Computed values

crystal	symmetry	method	result
Ni3Al3Ga	R-3m	r2SCAN	density ρ 5.911 g/cc; average nearest-neighbour interatomic distance 2.459 Å; a-axis lattice constant 8.030 Å; c-axis lattice parameter 4.931 Å; average nearest-neighbor distance around Al (CN = 6) 2.461 Å
trigonal In6As5P	P31m, no. 157	r2SCAN	density ρ 5.407 g/cc; average nearest-neighbour interatomic distance 2.609 Å; a-axis lattice constant 7.424 Å; c-axis lattice parameter 7.042 Å; average nearest-neighbor distance around P (CN = 4) 2.569 Å; average nearest-neighbor distance around As (CN = 4) 2.643 Å
orthorhombic Rh2Al3In3	Pmc21, no. 26	PBEsol	density ρ 7.264 g/cc; average nearest-neighbour interatomic distance 2.591 Å; a-axis lattice constant 7.916 Å; lattice constant b 5.140 Å; c-axis lattice parameter 7.092 Å; average nearest-neighbor distance around In (CN = 12) 3.017 Å
cubic MgCd7Si4	P-43m, no. 215	r2SCAN	density ρ 5.852 g/cc; average nearest-neighbour interatomic distance 2.762 Å; a-axis lattice constant 6.399 Å; average nearest-neighbor distance around Mg (CN = 4) 2.744 Å; average nearest-neighbor distance around Cd (CN = 4) 2.775 Å
monoclinic FeNb2Te3S3	Cm, no. 8	rVV10	density ρ 5.651 g/cc; average nearest-neighbour interatomic distance 2.496 Å; a-axis lattice constant 13.27 Å; lattice constant b 3.420 Å; c-axis lattice parameter 10.97 Å; interaxial angle β in the conventional cell 121.8 °
orthorhombic TiTa2Si6	C222, no. 21	r2SCAN	density ρ 7.473 g/cc; average nearest-neighbour interatomic distance 2.560 Å; a-axis lattice constant 4.745 Å; lattice constant b 8.247 Å; c-axis lattice parameter 6.567 Å; average nearest-neighbor distance around Si (CN = 10) 2.678 Å
tetragonal Y6Au4AlGa	I4/mmm, no. 139	r2SCAN	density ρ 8.483 g/cc; average nearest-neighbour interatomic distance 3.082 Å; a-axis lattice constant 5.072 Å; c-axis lattice parameter 21.58 Å; average nearest-neighbor distance around Al (CN = 8) 3.121 Å; average nearest-neighbor distance around Ga (CN = 8) 3.121 Å
orthorhombic Fe2CoNiPt2	Amm2, no. 38	r2SCAN	density ρ 13.35 g/cc; average nearest-neighbour interatomic distance 2.459 Å; average nearest-neighbor distance around Co (CN = 11) 2.606 Å; average nearest-neighbor distance around Ni (CN = 11) 2.607 Å